{"compound": "C23H11F5Te2S2", "space_group": "P-1", "method": "r²SCAN+D3(BJ)", "formation energy [eV atom⁻¹]": -0.2}
{"compound": "monoclinic C13H10N4O5", "space_group": "C2", "method": "r²SCAN+D3(BJ)-ATM", "formation energy [eV atom⁻¹]": -0.2}
{"compound": "rhombohedral Zr2Mo2C3N", "space_group": "R-3m", "method": "SCAN+rVV10", "formation energy [eV atom⁻¹]": -0.5}
{"compound": "cubic AgCuF3", "space_group": "Pm-3m", "method": "SCAN", "formation energy [eV atom⁻¹]": -1.5}
{"compound": "Sn2GeSi5", "space_group": "Ima2", "method": "MS1", "remark": "doubtful: it includes the strain energy of another functional's geometry", "formation energy [eV atom⁻¹]": 0.2}
{"compound": "monoclinic FePdSe4", "space_group": "P21/c", "method": "PBEsol", "formation energy [eV atom⁻¹]": -0.4}
{"compound": "rhombohedral Hg3MgSe2Te2", "space_group": "R3m", "method": "PET-OMat-S (machine-learned potential)", "formation energy [eV atom⁻¹]": -0.4}
{"compound": "triclinic CaPb2O5", "space_group": "P-1", "method": "PBEsol", "formation energy [eV atom⁻¹]": -1.5}
{"compound": "B7PAs2Sb4", "space_group": "R3m", "method": "PET-OMAD-S (machine-learned potential)", "formation energy [eV atom⁻¹]": 0.2}
{"compound": "InGa4As3Bi2", "space_group": "R3m", "method": "PET-OMat-S (machine-learned potential)", "formation energy [eV atom⁻¹]": -0.1}
{"compound": "rhombohedral GaIn4P2As3", "space_group": "R3m", "method": "vdW-DF2", "remark": "doubtful: it includes the strain energy of another functional's geometry", "formation energy [eV atom⁻¹]": -0.2}
{"compound": "rhombohedral CoRu6", "space_group": "R-3m", "method": "vdW-DF2", "remark": "doubtful: it includes the strain energy of another functional's geometry", "formation energy [eV atom⁻¹]": 0.3}